1. As2 Ca1 Ga2 [P63/mmc]: r²SCAN electron eff. mass (ab plane) 0.27 m0, electron effective mass along the c axis 0.21 m0
2. As2 Ce1 P3 [P21/m]: r²SCAN V/N 21.9 Å³ per atom